{"formula": "CHCHCCO on the (100) surface of iridium", "xc": "rev-vdW-DF2", "closest C(ads)–Ir(surf) contact [Å]": 2.02, "C–H bond distance in the adsorbate [Å]": 1.10, "longest C–C bond in the adsorbed species [Å]": 1.50, "C–O bond distance in the adsorbate [Å]": 1.21}